{"formula": "trigonal InGaAlAs3", "sg": "P3m1", "xc": "r²SCAN", "hole mass (harmonic mean over directions) [m_e]": 0.141}